{"formula": "Bi2S3", "case": "sheet", "xc": "DFT-r2SCAN", "mean distance to the nearest neighbour [Å]": 2.623, "height between the outermost atoms [Å]": 6.356, "lattice constant a [Å]": 4.012, "lattice constant b [Å]": 9.342, "mean distance from the S site to its first shell of neighbours [Å]": 2.740}
{"formula": "ordered Ba0.5Ca0.5HfO3", "sg": "P4/mmm, #123", "case": "on the lattice of BaPbHf2O6", "xc": "DFT-PBE", "mean distance to the nearest neighbour [Å]": 2.244, "mean distance from the Ca site to its 12 nearest neighbours [Å]": 2.912}